DFT results

freestanding HfO2 membrane with (001) faces and 6 cation layers, derived from the antipolar orthorhombic Pbca polymorph, 10.0 × 5.2 × 5.0 Å indexing cell, bare, 1 Hf replaced by Al and 1 H in interstitial sites per 52 Å² cell, dopants in the second cation layer by r2SCAN+rVV10 (remark: not checked against measurements; includes a lasting rearrangement of the host; includes a move of the H to the surface) → mean change on doping in the bond vectors of cation layer 1, counted from the face near the dopants 0.52 Å, mean change on doping in the bond vectors of cation layer 2, counted from the face near the dopants 0.33 Å, mean change on doping in the bond vectors of cation layer 3, counted from the face near the dopants 0.07 Å, mean change on doping in the bond vectors of cation layer 4, counted from the face near the dopants 0.03 Å, mean change on doping in the bond vectors of cation layer 5, counted from the face near the dopants 0.01 Å, mean change on doping in the bond vectors of cation layer 6, counted from the face near the dopants 0.01 Å
isolated slab with 6 metal-atom layers built from bulk P42/nmc Hf0.5Zr0.5O2 in the (101) orientation, indexed on a 3.6 × 3.6 × 5.2 Å cell, Hf and Zr in alternate planes, with 2 H2O taken up on each face, doped with 2 Gd for Hf and 1 O vacancy per 45 Å² cell, dopants in the middle layers by r2SCAN+rVV10 (remark: not checked against measurements; sensitive to the arrangement of H) → mean doping-induced bond-vector change in cation layer 1 from the face with the higher pre-doping vacuum level 0.13 Å, mean doping-induced bond-vector change in cation layer 2 from the face with the higher pre-doping vacuum level 0.26 Å, mean doping-induced bond-vector change in cation layer 3 from the face with the higher pre-doping vacuum level 0.45 Å, mean doping-induced bond-vector change in cation layer 4 from the face with the higher pre-doping vacuum level 0.44 Å, mean doping-induced bond-vector change in cation layer 5 from the face with the higher pre-doping vacuum level 0.11 Å, mean doping-induced bond-vector change in cation layer 6 from the face with the higher pre-doping vacuum level 0.08 Å
a free-standing (101) film of 6 cation layers cut from anatase (I41/amd) TiO2, 2×1 cell, bare, doped with 2 Sm for Ti and 1 O vacancy per 39 Å² cell, dopants in the second cation layer by r2SCAN+rVV10 (remark: not checked against measurements) → mean change on doping in the bond vectors of cation layer 1, counted from the face near the dopants 0.43 Å, mean change on doping in the bond vectors of cation layer 2, counted from the face near the dopants 0.81 Å, mean change on doping in the bond vectors of cation layer 3, counted from the face near the dopants 0.28 Å, mean change on doping in the bond vectors of cation layer 4, counted from the face near the dopants 0.07 Å, mean change on doping in the bond vectors of cation layer 5, counted from the face near the dopants 0.03 Å, mean change on doping in the bond vectors of cation layer 6, counted from the face near the dopants 0.01 Å
a free-standing (101) film of 6 cation layers cut from anatase (I41/amd) TiO2, 2×1 cell, bare, doped with 1 Sr for Ti and 1 O vacancy per 39 Å² cell, dopants in the second cation layer by r2SCAN+rVV10 (remark: not checked against measurements) → mean change on doping in the bond vectors of cation layer 1, counted from the face near the dopants 1.08 Å, mean change on doping in the bond vectors of cation layer 2, counted from the face near the dopants 0.73 Å, mean change on doping in the bond vectors of cation layer 3, counted from the face near the dopants 0.06 Å, mean change on doping in the bond vectors of cation layer 4, counted from the face near the dopants 0.01 Å, mean change on doping in the bond vectors of cation layer 5, counted from the face near the dopants 0.01 Å, mean change on doping in the bond vectors of cation layer 6, counted from the face near the dopants 0.00 Å
free-standing (001) slab of polar orthorhombic (Pca21) HfO2 with 6 cation layers, polarization along c, 1×2 surface cell, positive and negative polar surfaces bearing 2 OH⁻ and 2 H⁺ respectively, Sm-doped (2 on Hf sites, with 1 O vacancy, per 52 Å² cell), dopants in the surface cation layer on the negative side by r2SCAN+rVV10 (remark: not checked against measurements) → average change in bond vectors upon doping, cation layer 1 counted from the polarization-positive face 0.00 Å, average change in bond vectors upon doping, cation layer 2 counted from the polarization-positive face 0.01 Å, average change in bond vectors upon doping, cation layer 3 counted from the polarization-positive face 0.02 Å, average change in bond vectors upon doping, cation layer 4 counted from the polarization-positive face 0.07 Å, average change in bond vectors upon doping, cation layer 5 counted from the polarization-positive face 0.34 Å, average change in bond vectors upon doping, cation layer 6 counted from the polarization-positive face 0.54 Å
free-standing (010) slab of polar orthorhombic (Pca21) HfO2 with 6 cation layers, polar axis c, 2×1 cell, bare, doped with 1 Ti for Hf per 53 Å² cell, dopants in the second cation layer at the face with the higher vacuum level before doping by r2SCAN+rVV10 (remark: not checked against measurements) → mean doping-induced bond-vector change in cation layer 1 from the face with the higher pre-doping vacuum level 0.08 Å, mean doping-induced bond-vector change in cation layer 2 from the face with the higher pre-doping vacuum level 0.11 Å, mean doping-induced bond-vector change in cation layer 3 from the face with the higher pre-doping vacuum level 0.07 Å, mean doping-induced bond-vector change in cation layer 4 from the face with the higher pre-doping vacuum level 0.02 Å, mean doping-induced bond-vector change in cation layer 5 from the face with the higher pre-doping vacuum level 0.01 Å, mean doping-induced bond-vector change in cation layer 6 from the face with the higher pre-doping vacuum level 0.01 Å
isolated slab with 6 metal-atom layers built from bulk P42/nmc Hf0.5Zr0.5O2 in the (101) orientation, orientation referred to a 3.6 × 3.6 × 5.2 Å cell, alternate Hf and Zr planes, clean slab, 2 Dy replacing Hf and 1 O vacancy per 45 Å² lateral cell, dopants in the second cation plane by r2SCAN+rVV10 (remark: not checked against measurements) → mean change on doping in the bond vectors of cation layer 1, counted from the face near the dopants 0.52 Å, mean change on doping in the bond vectors of cation layer 2, counted from the face near the dopants 0.32 Å, mean change on doping in the bond vectors of cation layer 3, counted from the face near the dopants 0.11 Å, mean change on doping in the bond vectors of cation layer 4, counted from the face near the dopants 0.06 Å, mean change on doping in the bond vectors of cation layer 5, counted from the face near the dopants 0.03 Å, mean change on doping in the bond vectors of cation layer 6, counted from the face near the dopants 0.02 Å
free-standing (001) slab of monoclinic (P21/c) ZrO2 with 6 cation layers, 2×1 cell, bare, 1 Be on Zr sites and 1 O vacancy per 54 Å² cell, dopants in the middle layers by r2SCAN+rVV10 (remark: not checked against measurements; the doped film is only metastable) → mean change on doping in the bond vectors of cation layer 1, counted from the surface, mean of both faces 0.13 Å, mean change on doping in the bond vectors of cation layer 2, counted from the surface, mean of both faces 0.19 Å, mean change on doping in the bond vectors of cation layer 3, counted from the surface, mean of both faces 0.42 Å
(10-10) slab in vacuum with 6 cation layers cleaved from bulk wurtzite ZnO (space group P6_3mc), 2×1 cell, bare, doped with 2 N for O and 1 O vacancy per 34 Å² cell, dopants in the middle layers by r2SCAN+rVV10 (remark: not checked against measurements) → mean change on doping in the bond vectors of cation layer 1, counted from the surface, mean of both faces 0.02 Å, mean change on doping in the bond vectors of cation layer 2, counted from the surface, mean of both faces 0.04 Å, mean change on doping in the bond vectors of cation layer 3, counted from the surface, mean of both faces 0.55 Å
isolated slab with 6 metal-atom layers built from bulk P42/nmc ZrO2 in the (101) orientation, indexed on a 3.6 × 3.6 × 5.2 Å cell, with 2 H2O taken up on each face, doped with 2 Al for Zr and 1 O vacancy per 45 Å² cell, dopants in the outermost cation layer by r2SCAN+rVV10 (remark: not checked against measurements; includes a lasting rearrangement of the host) → mean change on doping in the bond vectors of cation layer 1, counted from the face near the dopants 0.87 Å, mean change on doping in the bond vectors of cation layer 2, counted from the face near the dopants 0.22 Å, mean change on doping in the bond vectors of cation layer 3, counted from the face near the dopants 0.06 Å, mean change on doping in the bond vectors of cation layer 4, counted from the face near the dopants 0.02 Å, mean change on doping in the bond vectors of cation layer 5, counted from the face near the dopants 0.01 Å, mean change on doping in the bond vectors of cation layer 6, counted from the face near the dopants 0.01 Å
free-standing (001) slab of monoclinic (P21/c) Hf0.5Zr0.5O2 with 6 cation layers, Hf and Zr on alternating planes, 2×1 lateral cell, bare faces, 2 Sc_Hf + 1 V_O in each 53 Å² cell, dopants at the film centre by r2SCAN+rVV10 (remark: not checked against measurements) → mean doping-induced bond-vector change in cation layer 1 from the face with the higher pre-doping vacuum level 0.25 Å, mean doping-induced bond-vector change in cation layer 2 from the face with the higher pre-doping vacuum level 0.31 Å, mean doping-induced bond-vector change in cation layer 3 from the face with the higher pre-doping vacuum level 0.40 Å, mean doping-induced bond-vector change in cation layer 4 from the face with the higher pre-doping vacuum level 0.23 Å, mean doping-induced bond-vector change in cation layer 5 from the face with the higher pre-doping vacuum level 0.07 Å, mean doping-induced bond-vector change in cation layer 6 from the face with the higher pre-doping vacuum level 0.03 Å
a free-standing (001) film of 6 cation layers cut from polar orthorhombic (Pca21) ZrO2, polar axis c, 1×2 cell, with 2 × (OH⁻ added on the positive face and H⁺ added on the negative face), doped with 2 Lu for Zr and 1 O vacancy per 53 Å² cell, dopants in the outermost cation layer at the polarization's positive face by r2SCAN+rVV10 (remark: not checked against measurements) → average change in bond vectors upon doping, cation layer 1 counted from the polarization-positive face 0.97 Å, average change in bond vectors upon doping, cation layer 2 counted from the polarization-positive face 0.28 Å, average change in bond vectors upon doping, cation layer 3 counted from the polarization-positive face 0.09 Å, average change in bond vectors upon doping, cation layer 4 counted from the polarization-positive face 0.03 Å, average change in bond vectors upon doping, cation layer 5 counted from the polarization-positive face 0.02 Å, average change in bond vectors upon doping, cation layer 6 counted from the polarization-positive face 0.01 Å
a free-standing (-111) film of 6 cation layers cut from monoclinic (P21/c) ZrO2, bare, doped with 1 Ca for Zr and 1 O vacancy per 44 Å² cell, dopants in the outermost cation layer by r2SCAN+rVV10 (remark: not checked against measurements) → mean change on doping in the bond vectors of cation layer 1, counted from the face near the dopants 0.41 Å, mean change on doping in the bond vectors of cation layer 2, counted from the face near the dopants 0.08 Å, mean change on doping in the bond vectors of cation layer 3, counted from the face near the dopants 0.02 Å, mean change on doping in the bond vectors of cation layer 4, counted from the face near the dopants 0.01 Å, mean change on doping in the bond vectors of cation layer 5, counted from the face near the dopants 0.00 Å, mean change on doping in the bond vectors of cation layer 6, counted from the face near the dopants 0.00 Å
free-standing (-111) slab of monoclinic (P21/c) HfO2 with 6 cation layers, 2×1 lateral cell (87 Å²), no adsorbates, 1 substitutional Si at Hf sites, dopants in the subsurface cation layer by r2SCAN+rVV10 (remark: not checked against measurements) → mean change on doping in the bond vectors of cation layer 1, counted from the face near the dopants 0.08 Å, mean change on doping in the bond vectors of cation layer 2, counted from the face near the dopants 0.16 Å, mean change on doping in the bond vectors of cation layer 3, counted from the face near the dopants 0.07 Å, mean change on doping in the bond vectors of cation layer 4, counted from the face near the dopants 0.03 Å, mean change on doping in the bond vectors of cation layer 5, counted from the face near the dopants 0.01 Å, mean change on doping in the bond vectors of cation layer 6, counted from the face near the dopants 0.00 Å
free-standing (001) slab of polar orthorhombic (Pca21) HfO2 with 6 cation layers, polar axis along c, 1×2 cell of 52 Å² with 1 Ca on Hf sites in the middle layers, 1 O vacancy, and 2 each of OH⁻ added on the positive face and H⁺ on the negative face by r2SCAN+rVV10 (remark: not checked against measurements; includes a lasting rearrangement of the host) → average change in bond vectors upon doping, cation layer 1 counted from the polarization-positive face 0.03 Å, average change in bond vectors upon doping, cation layer 2 counted from the polarization-positive face 0.04 Å, average change in bond vectors upon doping, cation layer 3 counted from the polarization-positive face 0.17 Å, average change in bond vectors upon doping, cation layer 4 counted from the polarization-positive face 0.31 Å, average change in bond vectors upon doping, cation layer 5 counted from the polarization-positive face 0.43 Å, average change in bond vectors upon doping, cation layer 6 counted from the polarization-positive face 0.42 Å
a free-standing (100) film of 6 cation layers cut from polar orthorhombic (Pca21) Hf0.5Zr0.5O2, polar axis c, Hf and Zr in alternate planes, 1×2 cell, bare, doped with 2 Y for Hf and 1 O vacancy per 51 Å² cell, dopants in the middle layers by r2SCAN+rVV10 (remark: not checked against measurements; the doped film is only metastable) → mean doping-induced bond-vector change in cation layer 1 from the face with the higher pre-doping vacuum level 0.36 Å, mean doping-induced bond-vector change in cation layer 2 from the face with the higher pre-doping vacuum level 0.42 Å, mean doping-induced bond-vector change in cation layer 3 from the face with the higher pre-doping vacuum level 0.37 Å, mean doping-induced bond-vector change in cation layer 4 from the face with the higher pre-doping vacuum level 0.11 Å, mean doping-induced bond-vector change in cation layer 5 from the face with the higher pre-doping vacuum level 0.03 Å, mean doping-induced bond-vector change in cation layer 6 from the face with the higher pre-doping vacuum level 0.01 Å
a free-standing (100) film of 6 cation layers cut from polar orthorhombic (Pca21) ZrO2, polar axis c, 1×2 cell, bare, doped with 1 Ta for Zr and 1 N for O per 51 Å² cell, dopants in the second cation layer by r2SCAN+rVV10 (remark: not checked against measurements; the doped film is only metastable) → mean change on doping in the bond vectors of cation layer 1, counted from the face near the dopants 0.10 Å, mean change on doping in the bond vectors of cation layer 2, counted from the face near the dopants 0.14 Å, mean change on doping in the bond vectors of cation layer 3, counted from the face near the dopants 0.05 Å, mean change on doping in the bond vectors of cation layer 4, counted from the face near the dopants 0.02 Å, mean change on doping in the bond vectors of cation layer 5, counted from the face near the dopants 0.01 Å, mean change on doping in the bond vectors of cation layer 6, counted from the face near the dopants 0.01 Å
anatase TiO2 (101) (bulk I41/amd, free-standing slab, 6 cation layers), 2x1 cell, bare film, Sc-doped at 2 Ti sites with 1 O vacancy, cell area 39 Å², dopants in the 2nd cation layer by r2SCAN+rVV10 (remark: not checked against measurements) → mean change on doping in the bond vectors of cation layer 1, counted from the face near the dopants 0.34 Å, mean change on doping in the bond vectors of cation layer 2, counted from the face near the dopants 0.43 Å, mean change on doping in the bond vectors of cation layer 3, counted from the face near the dopants 0.11 Å, mean change on doping in the bond vectors of cation layer 4, counted from the face near the dopants 0.05 Å, mean change on doping in the bond vectors of cation layer 5, counted from the face near the dopants 0.02 Å, mean change on doping in the bond vectors of cation layer 6, counted from the face near the dopants 0.01 Å